Sc2PtGe6 (Cmmm)
functional: r2SCAN
formation energy from the elements: -0.47 eV atom⁻¹

CsCa2Cl5 (Cmmm)
functional: r2SCAN+rVV10
formation energy from the elements: -2.70 eV atom⁻¹

Ag7Ga8MoTe4S12 (P1, #1)
functional: r2SCANh
formation energy from the elements: -0.51 eV atom⁻¹

orthorhombic BaCO3 (Pnma, #62)
functional: r2SCAN
formation energy from the elements: -2.45 eV atom⁻¹
measured: formation enthalpy -1216.3 kJ/mol, or -2.5212 eV/atom (witherite, 298 K)

La2ScZrN4 (Pmma, #51)
functional: r2SCAN
formation energy from the elements: -1.74 eV atom⁻¹

Ta4CN3 (P-6m2, #187)
functional: r2SCAN
formation energy from the elements: -1.08 eV atom⁻¹

ThTa2 (P6_3/mmc, #194)
functional: r2SCAN
formation energy from the elements: 0.11 eV atom⁻¹

La2CeYTi2O10 (Pm, #6)
functional: PBEsol
formation energy from the elements: -3.42 eV atom⁻¹

1T'-TaTe2 (C2/m, #12)
functional: rev-vdW-DF2
formation energy from the elements: -0.35 eV atom⁻¹

SrIrO3 (Pnma, #62)
functional: r2SCAN
formation energy from the elements: -1.79 eV atom⁻¹

LaHf2NbC2N2 (R-3m, #166)
functional: r2SCAN
formation energy from the elements: -1.31 eV atom⁻¹

Hf4ZnC3Te (P2_1/m, #11)
functional: r2SCAN
formation energy from the elements: -0.89 eV atom⁻¹

BiCu2SbS4 (Pmc2_1, #26)
functional: r2SCAN+D4
formation energy from the elements: -0.35 eV atom⁻¹

ThPd5 (P6/mmm, #191)
functional: r2SCAN
formation energy from the elements: -0.62 eV atom⁻¹

Na2SnGeP2 (Pm, #6)
functional: r2SCAN+rVV10
formation energy from the elements: -0.35 eV atom⁻¹

TlCuZn14S16 (Cm, #8)
functional: r2SCANh
formation energy from the elements: -0.93 eV atom⁻¹

Ru9Zn7Sb8 (Fm-3m, #225)
functional: r2SCAN
formation energy from the elements: -0.22 eV atom⁻¹

TiCu24Al7 (Fm-3m)
functional: r2SCAN
formation energy from the elements: -0.15 eV atom⁻¹

Ti16Os16Ir16Ga15Ge (I-43m, #217)
functional: r2SCAN
formation energy from the elements: -0.70 eV atom⁻¹

Ba2CaTi3O9 (P3m1)
functional: HSE06
formation energy from the elements: -3.21 eV atom⁻¹

Ag2CuPSe4 (I-4, #82)
functional: HSE06
formation energy from the elements: -0.22 eV atom⁻¹

FeRh3Al4 (P4/mmm, #123)
functional: r2SCAN
formation energy from the elements: -0.92 eV atom⁻¹

SiTeS (P2_1/c, #14)
functional: r2SCAN+D4
formation energy from the elements: -0.39 eV atom⁻¹

NaPa3P4 (R-3m, #166)
functional: r2SCAN
formation energy from the elements: -1.22 eV atom⁻¹

ScGaTeO6 (P4_2nm, #102)
functional: r2SCAN+rVV10
formation energy from the elements: -2.23 eV atom⁻¹

MoTc2Si (P4_2/n, #86)
functional: r2SCAN
formation energy from the elements: -0.26 eV atom⁻¹

CrCo2 (P63/mmc)
functional: r2SCAN
formation energy from the elements: 0.32 eV atom⁻¹

BiCuS2 (Pnma)
functional: PBEsol
formation energy from the elements: -0.32 eV atom⁻¹
measured: formation enthalpy -138.2 kJ/mol (298 K, EMF)

Ti3TaN4 (R-3m, #166)
functional: r2SCAN
formation energy from the elements: -1.72 eV atom⁻¹

Li8Hf16N21 (C2/m, #12)
functional: r2SCAN
formation energy from the elements: -1.69 eV atom⁻¹

Hf8CdAl2PbN5 (P3m1)
functional: PBEsol
formation energy from the elements: -1.22 eV atom⁻¹

Cu8Mo3SO19F (Pm, #6)
functional: HSE06
formation energy from the elements: -1.24 eV atom⁻¹